4H-SiC, arsenic replacing silicon next to boron replacing carbon, 4H polytype, charge +1, spin 1/2, on the quasi-cubic site of C and the quasi-cubic site of Si, about C1 symmetry, nucleus: Si with 3 C at 1.87 to 1.91 Å and 1 B at 1.98 Å, 1.98 Å from the atom with the most spin; PBEsol on HSE06 geometries (remark: probably depends on the cell's size; the isotropic part lacks core polarization); isotropic ²⁹Si hyperfine coupling a: -2.68 MHz; axial ²⁹Si hyperfine coupling b (A∥ = a + 2b): -7.67 MHz